BaPd5P3 (space group Cmcm, orthorhombic) by DFT-r2SCAN → r2SCAN plasma frequency 2.55 eV, r2SCAN resistivity of a square wire of width 8 nm at 300 K 67.5 μΩ·cm, ρph(77 K) from Ziman's formula with r2SCAN 16.07 μΩ·cm, Drude momentum relaxation time at T = 300 K calculated with r²SCAN 8.6 fs, temperature coefficient of the phonon-limited resistivity at 300 K in r2SCAN 0.358 % per K, resistivity anisotropy ρ_max/ρ_min (r2SCAN) 3.43